Computed values

Within r2SCAN meta-GGA, Ca₃Au₂AgTl₃ (P6̄2m) ((0001) plane strained biaxially by +3%) is found to have a mean biaxial stress (tension positive) of 2.287 GPa. Within DFT (PBEsol), CaPdBN (P4/nmm) ((110) plane strained biaxially by +2%) is found to have a mean biaxial stress (tension positive) of 5.706 GPa. Within BEEF-vdW, IrMn (P4/mmm) ((001) plane strained biaxially by +1.5%) is found to have a mean biaxial stress (tension positive) of 4.166 GPa. Within DFT (PBEsol), Cd5HgS3TeSe2 (Cm) (-2.4% biaxial strain in the (001) plane, other dimensions held) is found to have a mean biaxial stress (tension positive) of -3.127 GPa. Cd₃Hg₂ZnTe₆ (P3m1) ((0001) in-plane biaxial strain of +2.4%, no out-of-plane cell relaxation) was studied in DFT (PBEsol), where its mean biaxial stress (tension positive) equals 2.079 GPa. Within rigid-ion Morse (force field), high-pressure clinoenstatite (MgSiO₃) (C2/c) ((100) in-plane biaxial strain of +2%, no out-of-plane cell relaxation) is found to have a mean biaxial stress (tension positive) of 4.774 GPa. Within DFT (PBEsol), In6N4PAs (P3m1) (-2% biaxial strain in the (0001) plane) is found to have a mean biaxial stress (tension positive) of -3.730 GPa. Within DFT-LDA, CoPt₇ (Fm3̄m) ((001) plane strained biaxially by +1%) is found to have a mean biaxial stress (tension positive) of 3.181 GPa. Within r2SCAN meta-GGA, Sr₂TaNO₃ (Immm) ((001) in-plane biaxial strain of +3%, no out-of-plane cell relaxation) is found to have a mean biaxial stress (tension positive) of 9.405 GPa. cotunnite HfO₂ (Pnma) ((001) plane strained biaxially by +3%) was studied in r2SCAN meta-GGA, where its mean biaxial stress (tension positive) equals 11.69 GPa. MnHg₃Se₄ (P4̄3m) ((111) plane strained biaxially by +0.5%) was studied in DFT (PBEsol), where its mean biaxial stress (tension positive) equals 0.402 GPa. RhBiSe (P2₁3) ((111) in-plane biaxial strain of +3%, no out-of-plane cell relaxation) was studied in DFT (PBEsol), where its mean biaxial stress (tension positive) equals 6.926 GPa. BaCu2O2 (I41/amd) (-3% biaxial strain in the (110) plane) was studied in DFT (PBEsol), where its mean biaxial stress (tension positive) equals -3.412 GPa. Within DFT (PBEsol), Sr₂Zn₃Ga₄Si (P4̄m2) ((001) in-plane biaxial strain of +1.6%, no out-of-plane cell relaxation) is found to have a mean biaxial stress (tension positive) of 1.886 GPa. Ti₃Cu₄ (I4/mmm) ((001) plane strained biaxially by +2.4%) was studied in DFT (PBEsol) (remark: doubtful), where its mean biaxial stress (tension positive) equals 5.410 GPa. Within DFT-LDA, HgGeSe (Pmn2₁) ((001) plane strained biaxially by +1.2%) is found to have a mean biaxial stress (tension positive) of 0.965 GPa.